DFT results

ωB97M-V/SMD//B3LYP-D4 with no outer waters run on [VOCl(OH)(H2O)2] in water, distorted trigonal bipyramidal, doublet finished: WBI of the V-Cl bond = 0.55, Wiberg bond index for V–O(oxido) = 1.98, Wiberg bond index (WBI) between V and the hydroxo ligand = 0.70, lowest V–H2O bond order (Wiberg) = 0.31, maximum V–OH₂ Wiberg bond index = 0.32
ωB97M-V/SMD//B3LYP-D4 with no outer waters run on [VO2Cl(OH)]⁻ in aqueous solution, tetrahedral geometry, singlet state finished: WBI of the V-Cl bond = 0.66, min. Wiberg BO for V–O(oxo) = 1.74, maximum vanadium–oxo bond order (Wiberg) = 1.75, Wiberg bond index (WBI) between V and the hydroxo ligand = 0.83